Y₆MgAl₅ (Cmmm) by r2SCAN → shear modulus 40.9 GPa, Young's modulus 101 GPa, Poisson ratio 0.23, density 4.01 g/cm³, hydrostatic bulk modulus 62.9 GPa, universal anisotropy index 2.6
Sr₂Pt₃O₈ (C2/m) by r2SCAN → shear modulus 40.7 GPa, Young's modulus 110 GPa, Poisson ratio 0.35, density 8.02 g/cm³, hydrostatic bulk modulus 122 GPa, universal anisotropy index 0.69
K3DySi2O7 (P63/mcm) by r2SCAN → shear modulus 51.0 GPa, Young's modulus 130 GPa, Poisson ratio 0.28, density 3.70 g/cm³, hydrostatic bulk modulus 97.1 GPa, universal anisotropy index 0.02
Y₆In₅Al (Cmmm) by r2SCAN → shear modulus 25.0 GPa, Young's modulus 66.1 GPa, Poisson ratio 0.32, density 6.05 g/cm³, hydrostatic bulk modulus 62.3 GPa, universal anisotropy index 5.7
PdPt2Ga6 (P-3m1) by r2SCAN → shear modulus 21.5 GPa, Young's modulus 61.1 GPa, Poisson ratio 0.42, density 9.72 g/cm³, hydrostatic bulk modulus 126 GPa, universal anisotropy index 0.71
TaNi₄B₂ (Cmmm) by r2SCAN → shear modulus 132 GPa, Young's modulus 340 GPa, Poisson ratio 0.29, density 10.6 g/cm³, hydrostatic bulk modulus 268 GPa, universal anisotropy index 0.65
Na₃B₅O₉·H₂O (Pca2₁) by r2SCAN → shear modulus 41.8 GPa, Young's modulus 105 GPa, Poisson ratio 0.26, density 2.52 g/cm³, hydrostatic bulk modulus 72.3 GPa, universal anisotropy index 0.96
Sc₄Pt₃Zn (R3̄m) by r2SCAN → shear modulus 31.8 GPa, Young's modulus 88.3 GPa, Poisson ratio 0.39, density 9.65 g/cm³, hydrostatic bulk modulus 130 GPa, universal anisotropy index 2.3
YRh₄Ga₂Al (R3̄m) by r2SCAN → shear modulus 60.0 GPa, Young's modulus 159 GPa, Poisson ratio 0.33, density 9.21 g/cm³, hydrostatic bulk modulus 147 GPa, universal anisotropy index 0.60
La₈CoNi₂ (C2/m) by r2SCAN → shear modulus 12.4 GPa, Young's modulus 32.1 GPa, Poisson ratio 0.29, density 6.28 g/cm³, hydrostatic bulk modulus 25.0 GPa, universal anisotropy index 1.0
clinopyroxene calcium magnesium metasilicate by r2SCAN → shear modulus 73.6 GPa, Young's modulus 182 GPa, Poisson ratio 0.24, density 3.27 g/cm³, hydrostatic bulk modulus 112 GPa, universal anisotropy index 0.36 [experiment: shear modulus 67 GPa (pyroxene, 300 K), Young's modulus 170 GPa (diopside, sintered bioceramic), Poisson's ratio 0.26 (diopside, polycrystal, quasi-isotropic average), density 3.28 g/cm³, bulk modulus 111.8 GPa (pyroxene, 300 K, isothermal)]
Rb3TaS4 (Pnma) by r2SCAN+rVV10 → shear modulus 8.8 GPa, Young's modulus 23.1 GPa, Poisson ratio 0.31, density 3.73 g/cm³, hydrostatic bulk modulus 20.0 GPa, universal anisotropy index 0.19